HSE06 hybrid DFT run on MgSnSe2 (magnesium tin selenide) in R-3m, under 2 GPa pressure finished: theoretical min. direct gap = 0.546 eV
DD-PBE0 run on SnGeSi2O8 in Immm finished: theoretical min. direct gap = 5.574 eV
HSE06 hybrid DFT run on ordered Sc0.5Al0.5N in C2/m, -1% strain applied along the [100] axis finished: theoretical min. direct gap = 2.888 eV
HSE06 hybrid DFT run on ordered Cd0.4Zn0.6Se0.8Te0.2 in R3m, keeping the Mg2Zn3Se4Te lattice finished: theoretical min. direct gap = 0.832 eV